Calculated properties

Task: estimate the HSE06 hybrid DFT result for ordered CdSnAs0.5PSb0.5 (C2).
Answer: calculated band gap 0.58 eV

Task: estimate the r2SCAN+D4 result for ordered CsLaZn0.5Cd0.5Se3 (Amm2).
Answer: mean electron mass 0.32 m_e